| Crystal | System | Theory | Remark | Calculated mean energy of the second-lowest majority-spin Mo d level in the gap (above the valence band edge) [eV] | Calculated bottom of the second-lowest majority-spin Mo d level in the gap (above the valence band edge) [eV] | Calculated top of the second-lowest majority-spin Mo d level in the gap (above the valence band edge) [eV] | Filling of the second-lowest majority-spin Mo d level in the gap [%] | Share on Mo of the second-lowest majority-spin Mo d level in the gap [%] |
|---|---|---|---|---|---|---|---|---|
| rutile GeO2:Mo (P42/mnm) with Mo_Ge on 4.17% of Ge sites, 1.5×10²¹ cm⁻³ | regularly spaced neutral dopants, constrained to the pristine r2SCAN cell, no SO coupling | HSE06 on r²SCAN geometries | not checked against measurements | 1.96 | 1.93 | 1.98 | 100 | 68 |